Relaxed structures from a DFT study of the etch step *AsH + HBr(g) → Br (on 1 In) + *AsH-H (HBr splitting its H-Br bond; once the site has reacted with 1 HBr) on bare In0.5Ga0.5As(110)

They can include metastable forms, forms that only their symmetry keeps from distorting, and reference structures, such as a clean host or a free molecule. Many lattices were held, and may come from another functional. Learned potentials proposed many of the starting structures, and made any amorphous part.

A slab (30 As, 1 Br, 15 Ga, 1 H and 15 In atoms), relaxed in r2SCAN+rVV10 with the first 24 atoms held:
62
Lattice="10.1604 0 0 -0.0606 14.3474 0 0 0 22.5" pbc="T T F"
As 9.29 2.441 6
As 2.495 7.223 6.001
As 5.863 12.005 6.002
As 2.868 0.101 6.187
As 6.235 4.884 6.186
As 9.6 9.665 6.185
In 0.324 0.246 6.726
In 3.692 5.027 6.726
In 7.057 9.808 6.729
Ga 7.025 2.679 6.833
Ga 0.23 7.46 6.834
Ga 3.598 12.243 6.835
As 5.894 1.146 8.337
In 0.028 3.471 8.277
As 9.26 5.927 8.338
In 3.393 8.253 8.278
As 2.467 10.711 8.339
In 6.761 13.036 8.279
Ga 3.418 1.101 8.382
Ga 6.785 5.884 8.382
Ga -0.008 10.668 8.379
As 2.648 3.445 8.492
As 6.013 8.226 8.495
As 9.381 13.01 8.493
As 5.934 4.757 10.429
As 9.293 9.542 10.428
As 2.499 14.326 10.445
In 6.826 2.296 10.511
As 9.46 2.259 10.516
Ga 3.454 4.681 10.492
As 2.678 7.046 10.537
In 0.052 7.086 10.49
Ga 6.806 9.476 10.487
As 6.053 11.845 10.549
In 3.429 11.868 10.49
Ga 0.019 14.245 10.491
Ga 0.134 3.514 12.475
As 2.584 3.513 12.509
As 5.915 8.266 12.453
As 9.251 13.062 12.473
As 9.426 5.806 12.649
Ga 3.452 8.232 12.589
As 2.648 10.576 12.635
Ga 6.765 13.026 12.639
In 3.468 1.031 12.703
As 6.085 1.037 12.664
In 6.787 5.791 12.709
In 0.017 10.607 12.686
Ga 0.345 7.391 14.144
In 7.031 9.772 14.229
Ga 3.742 12.112 14.165
In 0.426 0.031 14.287
In 3.689 5.06 14.296
As 9.321 2.335 14.414
Ga 6.79 2.399 14.603
As 2.682 7.404 14.792
As 6.071 12.109 14.828
As 6.147 4.715 15.019
As 9.503 9.429 14.97
As 2.808 14.188 15.035
H 9.894 3.09 15.594
Br 6.403 1.183 16.572

A slab (30 As, 2 Br, 15 Ga, 2 H and 15 In atoms), relaxed in r2SCAN+rVV10 with the first 24 atoms held:
64
Lattice="10.1604 0 0 -0.0606 14.3474 0 0 0 25" pbc="T T F"
As 9.29 2.441 6
As 2.495 7.223 6.001
As 5.863 12.005 6.002
As 2.868 0.101 6.187
As 6.235 4.884 6.186
As 9.6 9.665 6.185
In 0.324 0.246 6.726
In 3.692 5.027 6.726
In 7.057 9.808 6.729
Ga 7.025 2.679 6.833
Ga 0.23 7.46 6.834
Ga 3.598 12.243 6.835
As 5.894 1.146 8.337
In 0.028 3.471 8.277
As 9.26 5.927 8.338
In 3.393 8.253 8.278
As 2.467 10.711 8.339
In 6.761 13.036 8.279
Ga 3.418 1.101 8.382
Ga 6.785 5.884 8.382
Ga -0.008 10.668 8.379
As 2.648 3.445 8.492
As 6.013 8.226 8.495
As 9.381 13.01 8.493
As 5.93 4.759 10.428
As 9.291 9.543 10.426
As 2.494 14.322 10.441
In 6.827 2.301 10.507
As 9.461 2.262 10.521
Ga 3.449 4.69 10.493
In 0.054 7.087 10.491
As 2.678 7.054 10.54
Ga 6.803 9.475 10.49
As 6.051 11.846 10.548
In 3.426 11.865 10.491
Ga 0.019 14.251 10.485
Ga 0.14 3.524 12.475
As 2.589 3.53 12.512
As 5.908 8.271 12.456
As 9.24 13.061 12.461
As 9.428 5.813 12.649
Ga 3.444 8.234 12.601
As 2.645 10.58 12.637
Ga 6.754 13.031 12.639
In 3.444 1.041 12.695
As 6.061 1.038 12.65
In 6.788 5.797 12.701
In 0.013 10.606 12.684
Ga 0.354 7.396 14.145
In 7.029 9.781 14.224
Ga 3.735 12.114 14.17
In 0.417 0.015 14.279
As 9.28 2.317 14.389
In 3.658 5.026 14.377
Ga 6.733 2.413 14.585
As 2.685 7.408 14.799
As 6.065 12.118 14.832
As 6.162 4.737 15.003
As 9.501 9.434 14.969
As 2.797 14.191 15.035
H 9.789 3.104 15.59
H 1.362 3.145 16.119
Br 6.33 1.221 16.573
Br 2.625 3.423 16.746

A slab (30 As, 2 Br, 15 Ga, 2 H and 15 In atoms), relaxed in r2SCAN+rVV10 with the first 24 atoms held:
64
Lattice="10.1604 0 0 -0.0606 14.3474 0 0 0 25" pbc="T T F"
As 9.29 2.441 6
As 2.495 7.223 6.001
As 5.863 12.005 6.002
As 2.868 0.101 6.187
As 6.235 4.884 6.186
As 9.6 9.665 6.185
In 0.324 0.246 6.726
In 3.692 5.027 6.726
In 7.057 9.808 6.729
Ga 7.025 2.679 6.833
Ga 0.23 7.46 6.834
Ga 3.598 12.243 6.835
As 5.894 1.146 8.337
In 0.028 3.471 8.277
As 9.26 5.927 8.338
In 3.393 8.253 8.278
As 2.467 10.711 8.339
In 6.761 13.036 8.279
Ga 3.418 1.101 8.382
Ga 6.785 5.884 8.382
Ga -0.008 10.668 8.379
As 2.648 3.445 8.492
As 6.013 8.226 8.495
As 9.381 13.01 8.493
As 5.935 4.761 10.415
As 9.29 9.541 10.424
As 2.473 14.299 10.416
In 6.827 2.311 10.51
As 9.464 2.275 10.548
Ga 3.465 4.705 10.464
In 0.044 7.082 10.502
As 2.672 7.052 10.53
Ga 6.804 9.461 10.498
In 3.432 11.85 10.496
Ga 0.006 14.257 10.49
As 6.062 11.844 10.559
Ga 0.255 3.634 12.405
As 2.67 3.596 12.477
As 5.906 8.241 12.457
As 9.239 13.065 12.481
As 5.98 0.999 12.611
Ga 3.442 8.195 12.608
As 2.651 10.555 12.63
In 3.349 1.056 12.655
In 6.731 5.746 12.726
As 9.397 5.839 12.678
In 0.014 10.592 12.684
Ga 6.748 13.002 12.678
H 8.234 2.031 13.931
Ga 0.377 7.403 14.175
In 7.045 9.735 14.223
Ga 3.765 12.076 14.152
In 0.458 14.196 14.338
As 9.664 2.318 14.383
Ga 6.194 2.396 14.602
In 3.447 4.918 14.635
As 2.698 7.419 14.804
As 6.08 12.061 14.848
As 6.063 4.723 15.037
As 9.507 9.439 14.979
As 2.894 14.171 15.035
H 9.355 3.068 15.644
Br 2.206 3.389 16.304
Br 6.454 1.119 16.517

A slab (30 As, 2 Br, 15 Ga, 2 H and 15 In atoms), relaxed in r2SCAN+rVV10 with the first 24 atoms held:
64
Lattice="10.1604 0 0 -0.0606 14.3474 0 0 0 25" pbc="T T F"
As 9.29 2.441 6
As 2.495 7.223 6.001
As 5.863 12.005 6.002
As 2.868 0.101 6.187
As 6.235 4.884 6.186
As 9.6 9.665 6.185
In 0.324 0.246 6.726
In 3.692 5.027 6.726
In 7.057 9.808 6.729
Ga 7.025 2.679 6.833
Ga 0.23 7.46 6.834
Ga 3.598 12.243 6.835
As 5.894 1.146 8.337
In 0.028 3.471 8.277
As 9.26 5.927 8.338
In 3.393 8.253 8.278
As 2.467 10.711 8.339
In 6.761 13.036 8.279
Ga 3.418 1.101 8.382
Ga 6.785 5.884 8.382
Ga -0.008 10.668 8.379
As 2.648 3.445 8.492
As 6.013 8.226 8.495
As 9.381 13.01 8.493
As 5.929 4.761 10.428
As 9.298 9.551 10.439
As 2.484 14.302 10.415
In 6.827 2.304 10.512
As 9.46 2.27 10.527
Ga 3.45 4.688 10.488
As 2.672 7.041 10.52
In 0.048 7.083 10.502
Ga 6.81 9.458 10.499
In 3.442 11.857 10.482
Ga 0.005 14.263 10.488
As 6.062 11.838 10.553
In 3.474 1.167 12.545
Ga 0.167 3.551 12.463
As 2.602 3.62 12.525
As 5.903 8.244 12.454
As 9.257 13.071 12.497
Ga 3.439 8.139 12.612
As 2.639 10.504 12.585
Ga 6.76 13.038 12.628
As 6.079 1.052 12.676
In 6.743 5.755 12.743
As 9.402 5.821 12.657
In 0.001 10.596 12.723
Ga 3.862 11.862 14.128
Ga 0.376 7.358 14.177
In 7.049 9.717 14.233
In 0.176 0.19 14.361
As 9.232 2.501 14.445
Ga 6.694 2.449 14.64
As 2.63 13.954 14.62
In 3.512 4.862 14.695
As 2.697 7.372 14.812
As 6.115 12.083 14.85
As 6.111 4.752 15.046
As 9.511 9.408 14.994
H 9.862 3.192 15.629
H 3.322 0.354 15.768
Br 2.39 3.296 16.408
Br 6.333 1.102 16.53

A slab (30 As, 2 Br, 15 Ga, 2 H and 15 In atoms), relaxed in r2SCAN+rVV10 with the first 24 atoms held:
64
Lattice="10.1604 0 0 -0.0606 14.3474 0 0 0 25" pbc="T T F"
As 9.29 2.441 6
As 2.495 7.223 6.001
As 5.863 12.005 6.002
As 2.868 0.101 6.187
As 6.235 4.884 6.186
As 9.6 9.665 6.185
In 0.324 0.246 6.726
In 3.692 5.027 6.726
In 7.057 9.808 6.729
Ga 7.025 2.679 6.833
Ga 0.23 7.46 6.834
Ga 3.598 12.243 6.835
As 5.894 1.146 8.337
In 0.028 3.471 8.277
As 9.26 5.927 8.338
In 3.393 8.253 8.278
As 2.467 10.711 8.339
In 6.761 13.036 8.279
Ga 3.418 1.101 8.382
Ga 6.785 5.884 8.382
Ga -0.008 10.668 8.379
As 2.648 3.445 8.492
As 6.013 8.226 8.495
As 9.381 13.01 8.493
As 5.928 4.759 10.425
As 9.292 9.54 10.425
As 2.497 14.32 10.44
In 6.829 2.301 10.506
As 9.461 2.261 10.517
Ga 3.449 4.685 10.493
In 0.058 7.086 10.486
As 2.681 7.053 10.543
Ga 6.802 9.479 10.49
In 3.43 11.863 10.492
As 6.055 11.85 10.55
Ga 0.019 14.249 10.488
Ga 0.13 3.519 12.478
As 2.579 3.52 12.501
As 5.905 8.278 12.458
As 9.248 13.064 12.466
As 9.422 5.81 12.636
Ga 3.441 8.234 12.607
As 2.651 10.585 12.648
Ga 6.764 13.041 12.635
In 3.458 1.041 12.689
As 6.074 1.049 12.656
In 6.784 5.805 12.694
In 0.019 10.61 12.676
Ga 0.343 7.39 14.131
In 7.036 9.788 14.221
Ga 3.75 12.126 14.175
In 0.414 0.043 14.275
As 9.293 2.336 14.41
In 3.663 5.005 14.352
Ga 6.766 2.428 14.587
As 2.672 7.38 14.799
As 6.079 12.128 14.83
As 6.161 4.749 14.996
As 9.506 9.432 14.961
As 2.796 14.206 15.028
H 9.857 3.086 15.596
Br 6.3 1.243 16.569
Br 2.655 3.359 16.782
H 2.15 4.585 17.312

A slab (30 As, 2 Br, 15 Ga, 2 H and 15 In atoms), relaxed in r2SCAN+rVV10 with the first 24 atoms held:
64
Lattice="10.1604 0 0 -0.0606 14.3474 0 0 0 25" pbc="T T F"
As 9.29 2.441 6
As 2.495 7.223 6.001
As 5.863 12.005 6.002
As 2.868 0.101 6.187
As 6.235 4.884 6.186
As 9.6 9.665 6.185
In 0.324 0.246 6.726
In 3.692 5.027 6.726
In 7.057 9.808 6.729
Ga 7.025 2.679 6.833
Ga 0.23 7.46 6.834
Ga 3.598 12.243 6.835
As 5.894 1.146 8.337
In 0.028 3.471 8.277
As 9.26 5.927 8.338
In 3.393 8.253 8.278
As 2.467 10.711 8.339
In 6.761 13.036 8.279
Ga 3.418 1.101 8.382
Ga 6.785 5.884 8.382
Ga -0.008 10.668 8.379
As 2.648 3.445 8.492
As 6.013 8.226 8.495
As 9.381 13.01 8.493
As 5.924 4.756 10.418
As 9.292 9.537 10.423
As 2.497 14.325 10.445
In 6.832 2.302 10.502
As 9.465 2.265 10.527
Ga 3.442 4.673 10.505
As 2.69 7.042 10.537
In 0.069 7.082 10.487
Ga 6.803 9.486 10.486
In 3.425 11.866 10.489
As 6.049 11.856 10.546
Ga 0.019 14.252 10.485
Ga 0.132 3.515 12.498
As 2.586 3.536 12.538
As 5.906 8.298 12.454
As 9.242 13.061 12.458
As 6.059 1.047 12.649
As 9.438 5.813 12.642
Ga 3.443 8.207 12.61
As 2.649 10.558 12.626
Ga 6.761 13.034 12.634
In 3.439 1.05 12.703
In 6.8 5.838 12.654
In 0.019 10.606 12.676
Ga 0.359 7.391 14.145
In 7.046 9.79 14.229
Ga 3.726 12.097 14.153
In 0.407 0.022 14.279
As 9.275 2.316 14.446
Ga 6.749 2.515 14.501
In 3.645 4.979 14.464
As 2.684 7.389 14.812
As 6.058 12.124 14.821
As 6.197 4.818 14.96
As 9.514 9.438 14.967
As 2.786 14.163 15.02
H 9.835 3.077 15.628
Br 5.948 1.43 16.551
H 4.286 2.477 16.605
Br 2.949 3.27 16.679

A slab (30 As, 2 Br, 15 Ga, 2 H and 15 In atoms), relaxed in r2SCAN+rVV10 with the first 24 atoms held:
64
Lattice="10.1604 0 0 -0.0606 14.3474 0 0 0 25" pbc="T T F"
As 9.29 2.441 6
As 2.495 7.223 6.001
As 5.863 12.005 6.002
As 2.868 0.101 6.187
As 6.235 4.884 6.186
As 9.6 9.665 6.185
In 0.324 0.246 6.726
In 3.692 5.027 6.726
In 7.057 9.808 6.729
Ga 7.025 2.679 6.833
Ga 0.23 7.46 6.834
Ga 3.598 12.243 6.835
As 5.894 1.146 8.337
In 0.028 3.471 8.277
As 9.26 5.927 8.338
In 3.393 8.253 8.278
As 2.467 10.711 8.339
In 6.761 13.036 8.279
Ga 3.418 1.101 8.382
Ga 6.785 5.884 8.382
Ga -0.008 10.668 8.379
As 2.648 3.445 8.492
As 6.013 8.226 8.495
As 9.381 13.01 8.493
As 5.934 4.76 10.414
As 9.289 9.535 10.42
As 2.477 14.3 10.416
In 6.829 2.312 10.509
Ga 3.463 4.709 10.465
In 0.042 7.076 10.506
As 2.671 7.055 10.531
Ga 6.804 9.463 10.501
In 3.436 11.851 10.496
Ga 0.01 14.26 10.488
As 9.467 2.279 10.55
As 6.066 11.847 10.559
Ga 0.261 3.64 12.408
As 2.677 3.601 12.481
As 5.903 8.235 12.454
As 9.247 13.069 12.481
As 5.986 1.002 12.612
Ga 3.44 8.199 12.61
As 2.648 10.556 12.629
In 3.357 1.059 12.654
In 6.733 5.742 12.726
As 9.401 5.84 12.687
In 0.01 10.593 12.676
Ga 6.757 13.004 12.679
H 8.255 2.021 13.953
Ga 0.381 7.411 14.183
In 7.046 9.728 14.218
Ga 3.768 12.068 14.156
In 0.475 14.196 14.335
As 9.687 2.314 14.384
Ga 6.204 2.401 14.604
In 3.458 4.922 14.641
As 2.702 7.422 14.809
As 6.086 12.054 14.845
As 6.075 4.725 15.041
As 9.508 9.448 14.977
As 2.906 14.168 15.036
H 9.405 3.049 15.658
Br 2.233 3.391 16.316
Br 6.488 1.117 16.514

A slab (30 As, 2 Br, 15 Ga, 2 H and 15 In atoms), relaxed in r2SCAN+rVV10 with the first 24 atoms held:
64
Lattice="10.1604 0 0 -0.0606 14.3474 0 0 0 25" pbc="T T F"
As 9.29 2.441 6
As 2.495 7.223 6.001
As 5.863 12.005 6.002
As 2.868 0.101 6.187
As 6.235 4.884 6.186
As 9.6 9.665 6.185
In 0.324 0.246 6.726
In 3.692 5.027 6.726
In 7.057 9.808 6.729
Ga 7.025 2.679 6.833
Ga 0.23 7.46 6.834
Ga 3.598 12.243 6.835
As 5.894 1.146 8.337
In 0.028 3.471 8.277
As 9.26 5.927 8.338
In 3.393 8.253 8.278
As 2.467 10.711 8.339
In 6.761 13.036 8.279
Ga 3.418 1.101 8.382
Ga 6.785 5.884 8.382
Ga -0.008 10.668 8.379
As 2.648 3.445 8.492
As 6.013 8.226 8.495
As 9.381 13.01 8.493
As 5.941 4.74 10.392
As 9.273 9.545 10.415
As 2.472 14.304 10.424
As 9.446 2.268 10.544
Ga 3.474 4.683 10.462
As 2.692 7.029 10.519
In 0.074 7.105 10.466
Ga 6.783 9.489 10.497
In 3.431 11.856 10.487
Ga 0 14.256 10.495
In 6.795 2.274 10.576
As 6.054 11.883 10.582
Ga 0.279 3.606 12.377
As 5.91 8.228 12.439
As 2.702 3.563 12.479
As 9.188 13.061 12.472
In 6.824 5.753 12.641
As 9.461 5.828 12.615
Ga 3.442 8.165 12.595
As 2.624 10.495 12.575
In 3.412 1.006 12.67
In -0.013 10.596 12.675
Ga 6.692 13.053 12.736
As 6.027 1.096 12.812
Ga 0.363 7.392 14.138
Ga 3.745 11.951 14.123
In 7.04 9.714 14.216
In 0.441 14.18 14.288
As 9.92 2.385 14.467
In 3.655 5.026 14.484
As 2.672 7.413 14.819
Ga 5.905 2.49 14.934
H 8.49 2.586 14.872
As 6.039 12.013 14.869
As 6.221 4.882 14.999
As 9.505 9.421 14.967
As 2.867 14.02 14.991
H 0.435 3.084 15.614
Br 3.495 2.847 16.124
Br 6.801 1.123 16.606
